First-principles data

[r²SCAN+SOC] FeNi6Cu in P-6m2: magnetocrystalline anisotropy energy per unit volume = 0.36 MJ/m³, MAE = 0.028 meV per magnetic atom, anisotropy field = 0.95 T, magnetic hardness parameter κ = 0.70, theoretical (BH)_max = 183 kJ/m³
[r²SCAN with HSE06 band edges] Cs3LiTi7O16 in P1, vanadium-on-Li substitution (remark: further charges may be stable): Ec − ε(+1/0) = 0.05 eV
[r²SCAN+SOC] Fe2VGa in Fm-3m: magnetocrystalline anisotropy energy per unit volume = -0.37 MJ/m³, MAE = -0.055 meV per magnetic atom
[r2SCAN] TaMn4Ir in F-43m, iridium-193 Mössbauer spectra: Ir Mössbauer ΔEQ = -0.51 mm/s, principal component of the electric field gradient at the iridium site = -3.31 ×10²¹ V/m², quadrupole asymmetry parameter for iridium = 0.00
[r²SCAN+rVV10] Cd2TeSe in P3m1: 1D u_rms(Cd) at 0 K = 0.049 Å, 1D u_rms(Te) at 0 K = 0.044 Å, 1D u_rms(Se) at 0 K = 0.047 Å
[r2SCAN] La4RuSb in P21/m, ruthenium-99 Mössbauer spectra: δIS (Ru, rel. to Ru metal) = 0.19 mm/s, e²qQ for Ru = 0.76 mm/s, principal component of the electric field gradient at the ruthenium site = 9.85 ×10²¹ V/m², quadrupole asymmetry parameter for ruthenium = 0.07
[r2SCAN] Ti3CoIr2 in P4/mmm: magnitude of e²qQ/h at the Ir site = 25.6 MHz, highest nuclear quadrupole resonance frequency of iridium = 12.8 MHz
[r²SCAN+SOC] SrCoZnGe2 in I-4m2: magnetocrystalline anisotropy energy per unit volume = 0.23 MJ/m³, MAE = 0.14 meV per magnetic atom